[r2SCAN+U] Fe1 La2 O7 Sb1 [Imma], evaluated at temperature T = 600 K: median mean free path Λ of thermal energy carriers = 7.4 nm, median group speed of heat-conducting phonon modes = 3.0 km/s, median relaxation time τ of the heat carriers = 2.1 ps
[HSE06 hybrid DFT] Fe1 O8 P2 Ti1 [P2_1/m]: electronic dielectric constant = 3.39, index of refraction = 1.84, birefringence = 0.012, reflectance in the transparent region below the gap = 0.088, clamped-ion polarisability = 15.1 Å³ per formula unit
[r2SCAN+rVV10] Bi1 Sb3 Se6 [P2_1/m]: high-frequency edge of the phonon DOS = 218 cm⁻¹, zone-center wavenumber νLO of the highest longitudinal mode = 215 cm⁻¹, average phonon frequency ⟨ω⟩ = 110 cm⁻¹, ΘD from the first moment of the phonon DOS = 210 K, width of the widest forbidden frequency range between phonon bands = 0 cm⁻¹, E_ZPE = 20.4 meV/atom
[r2SCAN meta-GGA] AlN [P42/mnm], at 300 K: median mean free path Λ of thermal energy carriers = 300 nm, median group speed of heat-conducting phonon modes = 5.9 km/s, median relaxation time τ of the heat carriers = 42 ps
[r2SCAN+rVV10] Mo1 S2 Se4 W2 [P3m1] (remark: has imaginary modes): most imaginary phonon frequency = -9 cm⁻¹, high-frequency edge of the phonon DOS = 426 cm⁻¹, zone-center wavenumber νLO of the highest longitudinal mode = 426 cm⁻¹
[r2SCAN+rVV10 and r2SCAN] Al2TeS2 [I41md]: max. longitudinal piezo coefficient e = 0.12 C/m², maximum longitudinal piezoelectric strain constant = 3.4 pC/N, largest shear piezoelectric strain coefficient = 5.4 pC/N, magnitude of the hydrostatic piezoelectric coefficient dh = 1.4 pC/N, maximum g33 over all directions = 56.8 mV m/N, maximum k_t² = 0.4 %
[r2SCAN meta-GGA] Al7 N8 Sc1 [Cm], evaluated at temperature T = 300 K: upper cut-off frequency enclosing 50% of the integrated spectral thermal conductivity κ(ω) = 129 cm⁻¹, upper cut-off frequency enclosing 90% of the integrated spectral thermal conductivity κ(ω) = 346 cm⁻¹
[HSE06 hybrid DFT] Sr2ZnHfS5 [Cmc21]: electronic dielectric constant = 5.47, index of refraction = 2.34, birefringence = 0.182, reflectance in the transparent region below the gap = 0.161, clamped-ion polarisability = 29.3 Å³ per formula unit
[r2SCAN + SOC] Ba2RhTeO6 [R-3m], electrons (remark: The undoped crystal's own electrons and holes change the coefficient by 10 μV/K or more up to 10¹⁸ per cm³ at 600 K and up to 10¹⁹ at 900 K, and the second set's often at heavier doping and lower temperature too. Those values, of which some even have their sign reversed, hang on the gap, and on giving electrons and holes the same relaxation time. r2SCAN usually makes a gap too narrow. HSE06 gives these bands a gap of 1.47 eV): (PF/τ)_max (300 K) = 14 ×10¹⁰ W/(m K² s), (PF/τ)_max (600 K) = 17 ×10¹⁰ W/(m K² s), (PF/τ)_max (900 K) = 20 ×10¹⁰ W/(m K² s)
[r2SCAN meta-GGA] Ba1 H6 Si1 [R-3m] (remark: has imaginary modes): most imaginary phonon frequency = -192 cm⁻¹, high-frequency edge of the phonon DOS = 1911 cm⁻¹
[HSE06 + SOC] H4 K2 Pt1 [P4_2/mnm], conduction electrons: Seebeck coefficient (1e+18 cm⁻³ doping, 600 K) = -713 uV/K, Seebeck coefficient (1e+19 cm⁻³ doping, 600 K) = -515 uV/K, Seebeck coefficient (1e+20 cm⁻³ doping, 600 K) = -318 uV/K, Seebeck coefficient (1e+21 cm⁻³ doping, 600 K) = -134 uV/K
[r2SCAN+U] Mg2FeRuO6 [R3]: constant-volume specific heat capacity at 298 K = 0.613 J g⁻¹ K⁻¹